Compound; System; Functional; Remark; ¹⁷O C_Q [MHz]
amorphous InGaZnO4 (cooled at 270 K/ps); "O atom (bonded to 2 Ga and 1 Zn; 2.99 Å from the defect) at an O vacancy (charge 0; the missing O was bonded to 1 In, 2 Ga and 1 Zn; nearest metals Ga at 1.5 Å, Zn at 1.7 Å, Ga at 2.4 Å, In at 2.5 Å and In at 3.5 Å)"; LAK on r²SCAN geometries; "such values missed their lab check; a learned potential made the glass; the sign means little, as η is near 1"; 5.08